Computed values

[HSE] iron orthotitanate [C2/m, no. 12] (remark: the magnetic order is undecided): largest site-resolved magnetic moment = 3.49 μB, Js = 1.21 T, energetic preference for ferromagnetism over the lowest-lying alternative ordering = 0.0 meV per magnetic atom [experimental value: Fe2TiO4 (phase not stated): ordered moment = 4.2 μB (for Fe, 4.2 K); Fe2TiO4 (spinel, Fd-3m): saturation moment per atom = 0.0514 μB]
[r²SCANh] Nb2CrO6 [P42/mnm, no. 136]: largest site-resolved magnetic moment = 2.45 μB, Js = 0.00 T, energetic preference for ferromagnetism over the lowest-lying alternative ordering = -4 meV per magnetic atom